Simulation summary

GGA-PBE predicts that Sn3HfO8 [R-3] has a density of 7.933 g/cm³, a mean distance to the nearest neighbour of 2.106 Å, a lattice constant a of 7.391 Å, a lattice constant c of 8.796 Å and a mean distance from the Hf site to its 6 nearest neighbours of 2.126 Å.

PBE+D3(BJ) gives AgSe3 [P4/mmm] a density of 6.653 g/cm³, a lattice constant a of 2.779 Å, a lattice constant c of 11.14 Å and a mean distance from the Ag site to its 6 nearest neighbours of 2.704 Å.